First-principles data

At the harmonic transition-state theory on RPBE//rev-vdW-DF2 level, the reaction Si3H8* → SiH3SiH2SiH2* + H* on Si-terminated ZrSi2(021) (axes c < a < b) (remark: a pose with a barely broken bond is lower; the reactant is unbound in this method, so this means little) shows a log10 of the forward rate constant in s⁻¹ (200 °C) of 10.8, a log10 of the forward rate constant in s⁻¹ (300 °C) of 11.2 and a log10 of the forward rate constant in s⁻¹ (400 °C) of 11.4.
According to harmonic transition-state theory on RPBE//rev-vdW-DF2, the reaction Ti(cyclo[CCHCHCHCHCH])(C6H6)* → Ti(C6H6)* + cyclo[CCHCHCHCHCH]* on Al-terminated γ-TiAl(110) (remark: the program warned about an electronic state) has a log10 of the forward rate constant in s⁻¹ (200 °C) of 11.5, a log10 of the forward rate constant in s⁻¹ (300 °C) of 11.7 and a log10 of the forward rate constant in s⁻¹ (400 °C) of 11.9.
At the harmonic transition-state theory on rev-vdW-DF2 level, the elementary step SiBr* + H* → HBr* + Si* on tetragonal MoSi₂(112) with Si termination (remark: this method missed its lab check on barriers; the surface itself rearranges) shows a log10 of the forward rate constant in s⁻¹ (200 °C, per site at unit coverages) of -0.2, a log10 of the forward rate constant in s⁻¹ (300 °C, per site at unit coverages) of 2.1 and a log10 of the forward rate constant in s⁻¹ (400 °C, per site at unit coverages) of 3.8.
According to harmonic transition-state theory on optB88-vdW//rev-vdW-DF2, MoO(OH)I₂(ads) → MoOI₂(ads) + OH(ads) on Mo(110) (remark: the same calculation in rev-vdW-DF2 missed its lab check on barriers; further bonds break past the saddle) has a log10 of the forward rate constant in s⁻¹ (200 °C) of 7.8, a log10 of the forward rate constant in s⁻¹ (300 °C) of 8.7, a log10 of the forward rate constant in s⁻¹ (400 °C) of 9.3 and a log10 of the backward rate constant in s⁻¹ (300 °C, per site at unit coverages) of 6.6.
According to harmonic transition-state theory on rev-vdW-DF2, the reaction Ru(CH2CHCHCH2)(PhEt)* → Ru(CH2CHCHCH2)* + PhEt* on Ru(0001) (PhEt: ethylbenzene) (remark: this method missed its lab check on barriers) has a log10 of the forward rate constant in s⁻¹ (200 °C) of 11.8, a log10 of the forward rate constant in s⁻¹ (300 °C) of 12.1, a log10 of the forward rate constant in s⁻¹ (400 °C) of 12.2, a log10 of the backward rate constant in s⁻¹ (300 °C, per site at unit coverages) of 2.5 and a log10 of the reaction probability per collision from the gas (300 °C) of 0.0.
According to harmonic transition-state theory on optB88-vdW//rev-vdW-DF2, the reaction Rh(acac)(cod)* → Rh(CH3C(O)CHC(CH2)O)(cod)* + H* on Rh(111) precovered with 0.6 acac per nm² (1.57 nm² cell, acac: acetylacetonate, cod: 1,5-cyclooctadiene) (remark: the same calculation in rev-vdW-DF2 missed its lab check on clean surfaces' barriers; may be too fast, as any rise to the separated fragments isn't counted) has a log10 of the forward rate constant in s⁻¹ (200 °C) of 8.4, a log10 of the forward rate constant in s⁻¹ (300 °C) of 9.1 and a log10 of the forward rate constant in s⁻¹ (400 °C) of 9.7.
According to harmonic transition-state theory on r²SCAN+rVV10//rev-vdW-DF2, Si(CH₃)(OH)(ads) → SiCH₃(ads) + OH(ads) on W(110) (remark: the same calculation in rev-vdW-DF2 missed its lab check on barriers) has a log10 of the forward rate constant in s⁻¹ (200 °C) of 11.0, a log10 of the forward rate constant in s⁻¹ (300 °C) of 11.3, a log10 of the forward rate constant in s⁻¹ (400 °C) of 11.6 and a log10 of the backward rate constant in s⁻¹ (300 °C, per site at unit coverages) of 3.2.
At the harmonic transition-state theory on optB88-vdW//rev-vdW-DF2 level, the reaction AlH2I* → AlH2* + I* on Al/Co-terminated CoAl(110) (remark: the same calculation in rev-vdW-DF2 missed its lab check on barriers; the saddle is mainly another motion than the bond's breaking) shows a log10 of the forward rate constant in s⁻¹ (200 °C) of 3.5, a log10 of the forward rate constant in s⁻¹ (300 °C) of 5.0, a log10 of the forward rate constant in s⁻¹ (400 °C) of 6.0, a log10 of the backward rate constant in s⁻¹ (300 °C, per site at unit coverages) of 4.1 and a log10 of the reaction probability per collision from the gas (300 °C) of 0.0.
At the harmonic transition-state theory on r²SCAN+rVV10//rev-vdW-DF2 level, the surface step SiF₂CH₃(ads) → CH₃(ads) + SiF₂(ads) on CsCl-structured RuSi(110) with mixed Ru/Si termination (remark: the same calculation in rev-vdW-DF2 missed its lab check on barriers) shows a log10 of the forward rate constant in s⁻¹ (200 °C) of 1.0, a log10 of the forward rate constant in s⁻¹ (300 °C) of 3.0, a log10 of the forward rate constant in s⁻¹ (400 °C) of 4.4 and a log10 of the backward rate constant in s⁻¹ (300 °C, per site at unit coverages) of 8.1.
According to harmonic transition-state theory on optB88-vdW//rev-vdW-DF2, the reaction Ir(Cp)* → Ir(cyclo[CCHCHCHCH])* + H* on Ir(111) (remark: the same calculation in rev-vdW-DF2 missed its lab check on barriers) has a log10 of the forward rate constant in s⁻¹ (200 °C) of -2.6, a log10 of the forward rate constant in s⁻¹ (300 °C) of 0.0, a log10 of the forward rate constant in s⁻¹ (400 °C) of 1.8 and a log10 of the backward rate constant in s⁻¹ (300 °C, per site at unit coverages) of 6.8.
According to harmonic transition-state theory on r²SCAN+rVV10//rev-vdW-DF2, the reaction SiH3N(CH3)2* → N(CH3)2* + SiH3* on Si/Ti-terminated C54-TiSi2(131) (axes a < b < c) (remark: the same calculation in rev-vdW-DF2 missed its lab check on barriers) has a log10 of the forward rate constant in s⁻¹ (200 °C) of 11.5, a log10 of the forward rate constant in s⁻¹ (300 °C) of 11.7, a log10 of the forward rate constant in s⁻¹ (400 °C) of 11.9, a log10 of the backward rate constant in s⁻¹ (300 °C, per site at unit coverages) of 5.2 and a log10 of the reaction probability per collision from the gas (300 °C) of 0.0.
At the harmonic transition-state theory on rev-vdW-DF2 level, the reaction Ta(CH3)3Cl2* + AlI3* → Ta(CH3)3Cl* + AlClI3* on Al-terminated Al3Ta(110) (remark: this method missed its lab check on barriers; an adsorbed state has a lower form, perhaps behind a barrier; no saddle was found on the path; further bonds break past the saddle) shows a log10 of the forward rate constant in s⁻¹ (200 °C, per site at unit coverages) of 8.0, a log10 of the forward rate constant in s⁻¹ (300 °C, per site at unit coverages) of 9.2 and a log10 of the forward rate constant in s⁻¹ (400 °C, per site at unit coverages) of 10.1.